Computed values

r2SCAN gives In4Ir (#229) a density of 8.89 g/cm³, an energy above competing phases of 129 meV/atom, a cohesive energy of 3.44 eV/atom and a states at Fermi level of 0.83 per eV per atom.
r2SCAN+U+rVV10 predicts that MnNaRb3Cl6 (#166) has a density of 2.67 g/cm³ and an energy above competing phases of 60 meV/atom.
r2SCAN gives TlRb2PBr6 (#225) a density of 4.11 g/cm³, an energy above competing phases of 60 meV/atom and a cohesive energy of 2.59 eV/atom.
r2SCAN gives IrLaGe (#109) a density of 9.85 g/cm³, an energy above competing phases of 6 meV/atom, a cohesive energy of 5.92 eV/atom and a states at Fermi level of 0.38 per eV per atom.
r2SCAN gives InPtU (#189) a density of 13.62 g/cm³, an energy above competing phases of -41 meV/atom, a cohesive energy of 5.26 eV/atom and a states at Fermi level of 1.01 per eV per atom.
r2SCAN+U gives CrF3 (#182) a density of 4.11 g/cm³ and an energy above competing phases of 21 meV/atom. When CrF3 (rhombohedral, R-3c) is measured, the density is 3.78 g/cm³ (specific gravity).
r2SCAN predicts that Pt3ThLa2Ge3 (#38) has a density of 10.65 g/cm³, a cohesive energy of 5.90 eV/atom and a states at Fermi level of 0.717 per eV per atom.
r2SCAN+U predicts that Mn4Na2Cl11 (#12) has a density of 2.68 g/cm³, an energy above competing phases of 32 meV/atom and a states at Fermi level of 0.11 per eV per atom.